Simulation summary

compound & space group & case & functional & result \\
\hline
Zr2PdCu3In2 & P-4m2 & neutral Zr-on-In antisite, 32-atom cell & PBEsol & DOS within ~0.4 eV of E$_{F}$ 0.413 states/eV per atom \\
KZnP & - & (11$\bar{2}$0)-oriented film, approximately 10 Å thick, indexed in the ordered unit cell, with Cs on the outermost K sites & PBEsol & CBM depth below vacuum 2.0 eV \\
Ba$_{2}$CaS$_{3}$(1 0 0) surface & Immm & 4.3 Å thin film & HSE06 & CBM depth below vacuum 1.6 eV \\
Ba$_{2}$LuInSe$_{5}$ & P2$_{1}$ & $\mathrm{In_{Lu}}$ (q = 0), 36-atom supercell, referenced to the pure elements & PET-OMat-S (machine-learned potential) & E$_{form}$ 3.6 eV \\